ordered BaZr$_{0.5}$Ti$_{0.5}$O$_{3}$ [P4mm]; PBEsol; formation energy -3.3 eV per atom
Ca$_{2}$CrGaO$_{5}$ [Ima2]; PBE+U; net magnetic moment 0.0 μB per atom